Computed values

compound; symmetry; case; theory; ²⁷Al quadrupolar coupling constant [MHz]; electric field gradient asymmetry parameter; net spin within the atom's Voronoi cell [electrons]; s-orbital spin population in the atom's PAW sphere [electrons]; atomic p spin population ρ_p (PAW sphere) [electrons]; atomic d spin population ρ_d (PAW sphere) [electrons]
alpha-Al2O3; R-3c; interstitial Co, charge +2, spin 3/2, about Ci symmetry, nucleus: Al with 6 O at 1.82 to 1.99 Å and 1 Co at 2.25 Å, 2.25 Å from the atom with the most spin, mean of 2 alike; hybrid DFT (HSE06); -2.22; 0.02; -0.009; -0.002; -0.003; -0.002
wurtzite AlN; P63mc; Ca on Al's site next to Sc on Al's site, charge 0, spin 1/2, about C1 symmetry, nucleus: Al with 4 N at 1.85 to 1.90 Å, 1.9 Å from the atom with the most spin; hybrid DFT (HSE06); 6.28; 0.68; -0.005; -0.003; -0.006; 0.003